Simulation summary

zincblende GaAs, oxygen substitutional on arsenic complexed with a gallium-on-arsenic antisite defect, charge 0, spin 1/2, about C1 symmetry, nucleus: As with 4 Ga at 2.45 to 2.50 Å, 4.04 Å from the atom with the most spin; PBEsol on HSE06 geometries (remark: the isotropic part lacks core polarization; in a test radical the isotropic part was over 25% off the all-electron value); ⁷⁵As isotropic hyperfine coupling constant a_iso 55.2 MHz; axial hyperfine interaction parameter b for ⁷⁵As (where A∥ = a + 2b) 21.4 MHz